Formula & Symmetry & System & Method & Remark & Result \\
\hline
Ta5RhPt4 & P4/mmm & (101) surface, 5.5 Å film & HSE & - & calculated energy band gap 0.00 eV \\
NiFeGe₄ & Cmmm & - & HSE & - & average DOS within approximately ±0.4 eV of the Fermi level 0.168 states/eV per atom; spin polarization around the Fermi energy 27.42 %; maximum spin magnetic moment on a single atom 1.575 μ_B \\
TlLaSSe & R3m & (11-20)-oriented surface, thickness t = 10.7 Å & GGA-PBEsol & - & E_vac − E_VBM 4.09 eV \\
ZnRuSr₂O₆ & C2/m & - & GAM & - & average DOS within approximately ±0.4 eV of the Fermi level 0.343 states/eV per atom; spin polarization around the Fermi energy 87.74 %; maximum spin magnetic moment on a single atom 1.381 μ_B \\
Ruddlesden–Popper Sn₂Ba₃O₇ & - & lead incorporated on the tin sublattice, substituted fraction x = 1/4 & HSE & - & calculated maximum gap around the Fermi energy 2.819 eV; calculated HOMO-LUMO gap 2.819 eV \\
Sc2PBi & R3m & - & r²SCAN & - & lattice constant a 3.815 Å; cell length c 21.55 Å; volumetric mass density 6.048 g/cm3; mean nearest-neighbour (NN) spacing 2.736 Å; shortest interatomic distance d_min 2.613 Å \\
SnCoHf₂ & P2₁/m & - & optB88-vdW & - & average DOS within approximately ±0.2 eV of the Fermi level 0.815 states/eV per atom \\
CuSbSe & Pnma & neutral antimony vacancy, 24-site supercell, all Δμ = 0 relative to the elemental phases & r²SCAN & doubtful & formation enthalpy 1.19 eV \\